DFT results

amorphous InGaZnO4 quenched at 3 K/ps, O atom (bonded to 2 In and 2 Ga; 3.10 Å from the defect) at an O vacancy (charge +2; the missing O was bonded to 3 In; nearest metals In at 2.3 Å, In at 2.6 Å, In at 2.7 Å, Ga at 2.8 Å and Ga at 3.1 Å) | r2SCAN (remark: not checked against measurements; a learned potential made the glass; without the cell's charged background, about 0.2 eV higher per unit of positive charge; with the core hole its sign may differ) | initial-state O 1s binding-energy shift (relative to its element's mean in the defect-free film) 0.55 eV | initial-state O 1s binding-energy shift (relative to the same atom without the defect) 0.33 eV